Simulation summary

With N12-SX, we obtain for B₄WY (Pbam) a calculated smallest direct gap of 0.562 eV.
With PBEsol, we obtain for phosphorus substituting for nitrogen (site 1 of 2) in Hf₅N₆Sc (C2/m) (1-in-18 replacement) a density of states within about 0.4 eV of the Fermi level of 0.297 states/eV per atom.